First-principles data

crystal, symmetry, system, functional, remark, result
rhombohedral RbAuF₆, R-3m, -, optPBE-vdW, -, second-order elastic constant C13 7.76 GPa; second-order elastic constant C33 45.70 GPa; second-order elastic constant C44 3.15 GPa; Poisson's ratio (Hill) 0.335; longitudinal sound speed in the polycrystalline material 2.568 km s⁻¹; transverse wave speed cT in a polycrystalline solid 1.278 km s⁻¹
monoclinic CaMg₂PAs, Cm, -, DFT (r2SCAN), -, static dielectric constant κ 13.7
orthorhombic BaAsF, Cmcm, "biaxial ε∥ = +2%, (001) plane", r2SCAN+SOC, -, "ΔE vs. the undeformed cell 5.905 meV per atom; average in-plane normal stress (+ tensile, − compressive) 1.905 GPa"
Ta2AgAl, I4/mmm, -, DFT (LDA), without LO-TO splitting, highest phonon wavenumber at q = 0 (without LO–TO splitting) 300 cm^-1